Simulation summary

| crystal | system | theory | remark | result |
|---|---|---|---|---|
| aminated monoclinic HfO₂(001) with 3.8 × 10¹⁴ cm⁻² bridging NH₂ and 3.8 × 10¹⁴ cm⁻² bridging OH | reaction MoF6 → MoF5* + F*, supercell area 1.06 nm², p_gas = 10 Pa | transition-state theory on optB88-vdW//r2SCAN+rVV10 | r2SCAN+rVV10 missed its lab check on sticking probabilities; other bonds change too; the slab has a lower form | log10 of the reverse rate constant in s⁻¹ at 250 °C 2.2 |
| clean TiN(100) | reaction [C8H17O3P]H* + MoCl5 → [C8H17O3P]MoCl4* + HCl at a full inhibitor layer of octylphosphonic acid (bound by OctPO3H2 → PC8H18O3* + ½ H2; 5.0 per nm²), less one molecule per cell,, supercell area 1.78 nm², p_gas = 10 Pa | transition-state theory on r2SCAN+rVV10 | not checked against measurements; an unconfirmed saddle; each molecule is taken to wait as the bound ion; with estimated vibrations | log10 of the reverse rate constant in s⁻¹ at 400 °C 7.8; base-10 logarithm of the reactive sticking coefficient, 400 °C -2.8 |
| bare W(110) surface | reaction Ru(acac)3 → Ru(acac)2* + acac* (Ru(acac)3 = tris(acetylacetonato)ruthenium), supercell area 1.48 nm², p_gas = 10 Pa | transition-state theory on rev-vdW-DF2//r2SCAN+rVV10 | this method missed its lab check on sticking probabilities; a higher saddle may lie on the way; a lower path may exist; a structure isn't fully relaxed | log10 of the reverse rate constant in s⁻¹ at 250 °C 3.0 |